crystal & symmetry & theory & ΔEf [eV per atom] & observed \\
\hline
tiemannite (HgSe) & - & rVV10 & -0.11 & formation enthalpy -10.35 kcal/mol (298 K) \\
tetragonal BaO2 & I4/mmm & hybrid DFT (HSE06) & -1.91 & formation enthalpy -628 kJ/mol, or -2.17 eV/atom \\